rev-vdW-DF2 predicts that an adsorbed 2-atom Nb cluster on hydroxylated monoclinic-phase HfO₂(1̄11) carrying 2.3 terminal and 2.3 bridging OH per nm² (lowest form found, unreacted with the surface) (remark: the same calculation in r2SCAN+rVV10 missed its lab check; rests on an intact structure that is metastable against reacting with the surface; the program warned about an electronic state) has an average binding energy per atom of the supported cluster, free-atom reference (positive = bound) of 4.32 eV.
binary-encounter-Bethe (BEB) theory on G0W0 levels//ωB97X-D3(BJ) gives gaseous SiCl2(C2H4) (name: dichloro(ethylene)silicon) (remark: not checked against measurements) a total electron-impact ionization cross section at 10 eV of 0.0456 Å², a total electron-impact ionization cross section at 12 eV of 0.447 Å², a total electron-impact ionization cross section at 15 eV of 2.15 Å², a total electron-impact ionization cross section at 20 eV of 5.81 Å², a total electron-impact ionization cross section at 30 eV of 10.9 Å² and a total electron-impact ionization cross section at 50 eV of 14.7 Å².
r2SCAN+rVV10 predicts that Te substituting for S beside an empty S site in the other S sublayer of an unsupported 2H-WS₂ monolayer has a favoured charge state q for EF in the middle of the gap of 0.00 e.
r2SCAN on HSE06 geometries predicts that the bismuth-carbon pair (Bi_{Ge}–C_{Ge}) in germanium (Ge) (at the measured lattice, charge 0, spin 1/2, about C3v symmetry, nucleus: Ge with 4 Ge at 2.44 to 2.46 Å, 3.65 Å from the atom with the most spin, mean of 3 alike) has a net spin within the atom's Voronoi cell of 0.013 electrons.